Calculated properties

Q: What does r²SCAN+U give for chromium ferrite (P4$_1$, tetragonal)?
A: The width of the fully spin-polarized energy window below the VBM is 0.70 eV and the opposite-spin CBM relative to the overall CBM is 1.05 eV.

Q: What does r²SCAN+U give for LiV$_2$(PO$_4$)(P$_2$O$_7$) (C2, monoclinic)?
A: The width of the fully spin-polarized energy window below the VBM is 1.74 eV and the opposite-spin CBM relative to the overall CBM is 1.30 eV.